Computed values

Crystal; Symmetry; System; Method; Computed band gap [eV]
Nb2V2CN3; Imm2; (100) surface, 5.7 Å film; PBEsol; 0.00